Computed values

With r²SCAN+rVV10, we obtain for ZrSrN2 in P4/nmm a calculated density of 5.08 g cm⁻³, an energy relative to competing phases of 19 meV per atom and a cohesive energy (E_coh) of 5.98 eV atom⁻¹.
Calculations on GaCu2Ba in R-3m with r2SCAN yield a calculated density of 6.18 g cm⁻³, an energy relative to competing phases of 4 meV per atom, a cohesive energy (E_coh) of 3.42 eV atom⁻¹ and a density of states at the Fermi level of 0.45 per eV per atom.
Calculations on Hf3O3N2 in Cmcm with r2SCAN yield a calculated density of 9.10 g cm⁻³, an energy relative to competing phases of 25 meV per atom and a cohesive energy (E_coh) of 7.61 eV atom⁻¹.
Calculations on Ga4GeS4 in Pa-3 with r²SCAN+rVV10 yield a calculated density of 4.26 g cm⁻³, an energy relative to competing phases of 1 meV per atom and a cohesive energy (E_coh) of 3.85 eV atom⁻¹.
With r2SCAN, we obtain for D019 Al3Y a calculated density of 3.59 g cm⁻³, an energy relative to competing phases of -27 meV per atom, a cohesive energy (E_coh) of 4.19 eV atom⁻¹ and a density of states at the Fermi level of 0.34 per eV per atom. In the lab, Al3Y (hexagonal, high-temperature) shows a density of 3.6 g/cm³.
With r2SCAN, we obtain for Sc2PbS in R3m a calculated density of 6.40 g cm⁻³, an energy relative to competing phases of 50 meV per atom, a cohesive energy (E_coh) of 4.76 eV atom⁻¹ and a density of states at the Fermi level of 0.56 per eV per atom.
With r2SCAN, we obtain for IrOsZrSc in F-43m a calculated density of 12.60 g cm⁻³, a cohesive energy (E_coh) of 7.08 eV atom⁻¹ and a density of states at the Fermi level of 0.17 per eV per atom.
With vdW-DF3-opt2, we obtain for SiAs2Te4 in R-3m a calculated density of 6.10 g cm⁻³, an energy relative to competing phases of 64 meV per atom and a density of states at the Fermi level of 0.05 per eV per atom.